Computed values

formula & space group & case & theory & computed VBM–CBM gap [eV] \\
\hline
Sn2K3HO3 & P-3m1, no. 164 & start: HSE06 & GW (G0W0@HSE06) & 3.68 \\